compound & symmetry & case & method & remark & result \\
\hline
tetragonal Mn$_{3}$Co$_{7}$(101) surface & P4/mmm & d$_{slab}$ = 4.8 Å & MEAM (force field) & not the ground state & γ$_{surf}$ 1.9 J/m^2 \\
L12 Ni$_{3}$Ge & - & - & HSE & - & density of states N(E) averaged over approximately E$_{F}$ ± 0.4 eV 0.438 states/eV per atom \\
tetragonal Sr$_{2}$TeH$_{2}$ & I4/mmm & selenium atom occupying a tellurium lattice site (Se$_{\mathrm{Te}}$), 1-in-9 replacement & GGA-PBEsol & - & ΔE$_{sub}$ -0.3 eV \\
orthorhombic LiLaSn$_{2}$ & Cmcm & lutetium atom occupying a lanthanum lattice site (Lu$_{\mathrm{La}}$), 25% Lu-doped & r²SCAN+SOC & doubtful: the cells may differ in a second way, such as a distortion that only some of them made, so their differences needn't come from the stated change & density of states N(E) averaged over approximately E$_{F}$ ± 0.4 eV 0.260 states/eV per atom \\
tetragonal CaZrIr$_{2}$ & P4/mmm & - & HSE & - & theoretical bandgap energy 0.0 eV \\
trigonal ZrMo$_{2}$SiC$_{4}$ & P3m1 & tantalum atom occupying a zirconium lattice site (Ta$_{\mathrm{Zr}}$), 1-in-4 replacement & HSE & - & density of states N(E) averaged over approximately E$_{F}$ ± 0.4 eV 0.212 states/eV per atom \\
TaNi$_{3}$ & - & thin (0001)-oriented layer, ~13 Å thick & vdW-DF-cx & - & density of states N(E) averaged over approximately E$_{F}$ ± 0.2 eV 0.435 states/eV per atom \\
monoclinic Fr$_{2}$Ag$_{4}$Cu$_{2}$TeS$_{3}$ & Cm & - & HSE & - & V/N 35 Å³ per atom \\